First-principles data

Calculations on TiAl4C4 (P-3m1) with r2SCAN yield a ΔE_f of -0.33 eV atom⁻¹.
With r2SCAN, we obtain for V2Ru (I4/mmm) a ΔE_f of -0.38 eV atom⁻¹.
Calculations on AlTcSi23O47 (P1) with r2SCAN yield a ΔE_f of -2.89 eV atom⁻¹.
With PBEsol, we obtain for ScCo3B2 (P6/mmm) a ΔE_f of -0.61 eV atom⁻¹.
With r2SCAN+rVV10, we obtain for Tb₇MnBr₁₂ (R-3, no. 148) a ΔE_f of -1.74 eV atom⁻¹.
Calculations on CsAlS3 (P21/c) with r2SCAN+rVV10 yield a ΔE_f of -1.23 eV atom⁻¹.
With r2SCAN, we obtain for Ir₂CuB (Cmcm, no. 63) a ΔE_f of -0.14 eV atom⁻¹.
With r2SCAN, we obtain for Hf₂ZrTi₂Os₅Ir₅Al₅ (I-4m2, no. 119) a ΔE_f of -0.91 eV atom⁻¹.
Calculations on Zr₃V₂MnGe₃ (Pmmn, no. 59) with r2SCAN yield a ΔE_f of -0.73 eV atom⁻¹.
Calculations on In2Si2O5 (Fm-3m) with r2SCAN yield a ΔE_f of -2.30 eV atom⁻¹.
Calculations on Zn₄BeS₅ (I-4m2, no. 119) with r2SCAN+rVV10 yield a ΔE_f of -1.00 eV atom⁻¹.
With r2SCAN, we obtain for Rh2In3Sb (I-4m2) a ΔE_f of -0.42 eV atom⁻¹.
Calculations on Sc₇Pd₃₉AlSn₈Si (Imm2, no. 44) with r2SCAN yield a ΔE_f of -0.69 eV atom⁻¹.
With HSE06, we obtain for Sr₇Sn(BO₃)₆ (R-3, no. 148) a ΔE_f of -2.81 eV atom⁻¹.
Calculations on Ni₇Cu₄Sn₃Sb₅ (Amm2, no. 38) with r2SCAN yield a ΔE_f of -0.10 eV atom⁻¹.
Calculations on Ba6Pt2Se (C2/m) with r2SCAN+rVV10 yield a ΔE_f of -0.92 eV atom⁻¹.